First-principles data

crystal & space group & case & theory & remark & result \\
\hline
Ti$_2$Pb & Cmcm, #63 & - & PBEsol & - & lowest q = 0 optical phonon frequency ν$_{opt}$ (minus sign if imaginary) 64.72 1/cm \\
Hg3Zn2Te5 & R3m & - & PBEsol & - & theoretical density 7.151 g/cm³; average distance from each atom to its closest neighbor 2.717 Å; cell length a 4.477 Å; lattice parameter c 55.00 Å; ⟨d⟩ from the Te site to its 4 NNs 2.747 Å \\
AgZnScSe$_3$ & Cm, #8 & - & MACE-MPA-0 (machine-learned potential) & without LO-TO splitting & highest optical phonon frequency at Γ 264 1/cm \\
SrSnSe$_2$ & Cm, #8 & - & HSE06 & - & cell length a 6.221 Å; lattice parameter b 6.165 Å; lattice parameter c 6.229 Å; theoretical density 5.064 g/cm³; average distance from each atom to its closest neighbor 2.864 Å; β angle of the conventional unit cell 90.13 ° \\
CaZnSi & C2/m, #12 & - & WC & - & ΔE$_f$ -0.45 eV/atom \\
Ba$_2$SrZnS$_4$ & P2/m, #10 & - & GW (G₀W₀@r²SCAN) & - & calculated E$_g$ 2.88 eV \\
CdBePH & P3m1, #156 & - & PBEsol & - & lowest q = 0 optical phonon frequency ν$_{opt}$ (minus sign if imaginary) 82.72 1/cm \\
HgAl$_4$Sb$_4$S & R3m, #160 & - & WC & - & directionally averaged hole effective mass (harmonic mean) 0.168 m₀ \\
Hf$_2$N$_2$Se & Immm, #71 & - & WC & - & ΔE$_f$ -1.91 eV/atom \\
Ta$_3$W & P2/m, #10 & - & PBEsol & - & DOS near E$_F$ (about ±0.2 eV) 0.990 states/eV per atom; ⟨v$_F$⟩ 4.989 10⁵ m/s; intraband plasma frequency ω$_p$ (isotropic average) 7.604 eV; directionally averaged resistivity–mean free path product 5.561 10⁻¹⁶ Ω m² \\
In4SeS3 & Cm & - & PBEsol+D3 & - & calculated minimum direct band gap 0.567 eV \\
Cu$_2$Ga$_2$GeO$_6$ & C2/m, #12 & at 9 GPa & r2SCAN & - & atomic volume 11.0 A^3/atom \\
Rb$_3$LaI$_6$ & C2/m, #12 & - & PBEsol & - & ΔE$_f$ -1.67 eV/atom \\
cubic perovskite caesium magnesium chloride & Pm-3m, #221 & - & BLYP & - & bulk modulus B 28 GPa \\
lanthanum fluoroselenide (LaSeF) & R-3m, #166 & - & PET-MAD-S 1.6 (machine-learned potential) & - & ΔE$_f$ -3.25 eV/atom \\
ordered Hg$_{0.25}$Zn$_{0.75}$Te & Amm2, #38 & - & r2SCAN & - & cell length a 4.399 Å; lattice parameter b 8.810 Å; lattice parameter c 12.47 Å; theoretical density 6.234 g/cm³; average distance from each atom to its closest neighbor 2.672 Å \\